DFT results

| compound | space group | functional | result |
|---|---|---|---|
| AlRbP | #12 | AFQMC on cohesion (against r²SCAN) | AFQMC correction to the cohesive energy 0.05 eV atom⁻¹ |
| (110) Heusler PbMnRh₂ surface | - | r2SCAN | work function φ 4.4 eV |
| ferrous hydroxide | #164 | r²SCAN+U+rVV10 | theoretical min. direct gap 2.39 eV |
| V₅B₆ | #65 | r2SCAN | mass per unit volume 5.59 g/cm³; E_hull (compound itself excluded from the hull) 0 meV per atom; cohesion energy 6.39 eV atom⁻¹; N(EF) 0.34 per eV per atom |